DFT results

a-Hf0.5Zr0.5O2/a-SiO2 interface with a nearby oxygen vacancy, depth in a-Hf0.5Zr0.5O2 = 0.3 Å, relative to interface 1 by HSE06 (remark: one site in one model; shallow levels aren't counted; a lower structure may be missing) → stable charge with the Fermi level at the VBM of amorphous Hf0.5Zr0.5O2 2 e, stable charge with the Fermi level at the CBM of amorphous Hf0.5Zr0.5O2 0.00 e